An O atom (bonded to 1 In and 2 Ga; 3.59 Å from the defect) at interstitial H (charge -1; as a hydroxyl; nearest metals Ga at 2.3 Å, Ga at 2.8 Å, In at 3.3 Å, In at 3.3 Å and In at 3.6 Å) in InGaZnO4 quenched into the amorphous state at 270 K ps⁻¹ was studied in LAK on r2SCAN geometries (remark: such values missed their lab check; a learned potential made the glass; metals trap two of the electrons, and in HSE06 such forms are almost never as stable as charge +1), where its quadrupole coupling C_Q of ¹⁷O equals 4.31 MHz.